{"compound": "BeZnSi₂P₄", "space_group": "#82", "system": "(001)-oriented surface, outermost layer a half layer of P, subsurface BeSi, from the bulk band edges", "method": "DFT-HSE06", "E_vac − E_VBM [eV]": 6.4}